DFT results

Formula, Symmetry, System, Theory, Remark, Result, lab value
ScGe, Cmcm, "(110) surface, 11.1 Å film", DFT (PBE), -, E_vac − EF 2.5 eV, -
polar orthorhombic HfO2, "Pca2_1, no. 29", -, DFT (LDA), doubtful: it includes the strain energy of another functional's geometry, E_f -3.9 eV per atom, HfO2 (phase not stated): formation enthalpy = -1113 kJ/mol (298 K)
KLaTi2O6, "Amm2, no. 38", "N atom occupying an O lattice site (N(O)) (site 3 of 3), 1 in 18", DFT (PBE), -, M_tot per cell 1 Bohr magnetons, -
YCu2, Imma, "(100) surface, 4.2 Å film", DFT (PBEsol), -, density of states within about 0.2 eV of the Fermi energy 0.858 states/eV per atom, -